Ti2VSe6 [C2/m] by rev-vdW-DF2 → mean distance d_avg of the 8 nearest atoms from the Ti site 2.763 angstrom
Ti2Fe3Co2 [Cm] by DFT (PBEsol) (remark: doubtful) → mean distance d_avg of the 8 nearest atoms from the Ti site 2.499 angstrom
TiMo4 [C2/m] by DFT (r2SCAN) → mean distance d_avg of the 8 nearest atoms from the Ti site 2.740 angstrom